Simulation summary

Ta2Si (I4/mcm), free-standing 1.16 nm thick (110) film, 11 atomic layers, both faces Ta-terminated and cut 0.75 Å above the next Si layer, 300 K, current along [1-1-1], by projection on atomic spheres by r2SCAN meta-GGA → relative contribution of atomic layer 1 from the top (tantalum) to the ballistic conductance 14.5 %, relative contribution of atomic layer 2 from the top (silicon) to the ballistic conductance 3.2 %, relative contribution of atomic layer 3 from the top (tantalum) to the ballistic conductance 7.8 %, relative contribution of atomic layer 4 from the top (tantalum) to the ballistic conductance 15.9 %, relative contribution of atomic layer 5 from the top (tantalum) to the ballistic conductance 8.1 %, relative contribution of atomic layer 6 from the top (silicon) to the ballistic conductance 1.0 %
diamond-cubic Ge, N–vacancy pair (Vac_Ge–N_Ge), in its lowest form at each charge by HSE06 hybrid DFT (remark: the spin is unsure) → (0/1-) thermodynamic transition level above the valence band edge 0.18 eV, pressure coefficient of the (0/-1) transition level relative to the valence band maximum 3 meV/GPa, shift per unit pressure of the (0/-1) trap depth measured from the conduction band edge, EC − ET 49 meV/GPa
Aurivillius-phase SrBi2Ta2O9 (Cmc21), interstitial Co by G₀W₀@r2SCAN + r2SCAN relaxation energies (remark: a lower state may be missing; less sure for a partly filled d or f shell; the host's gap is unsure; not converged with the cell's size; not checked against measurements) → (2+/1+) thermodynamic transition level above the valence band edge 2.63 eV
Si₂N₂O, O primary knock-on atom (PKA), sinoite structure, axes c < b < a, bonded to 2 Si, 200-atom cell at 0 K, kicked along [-0.18 0.26 1], 61° from pointing at a bonded neighbour, on a line that passes 1.3 Å from the N atom 2.5 Å ahead, one trajectory after a recoil of 18.8 eV by PBEsol on r2SCAN geometries (remark: not checked against measurements) → E_stored (relaxed defect configuration) 6.98 eV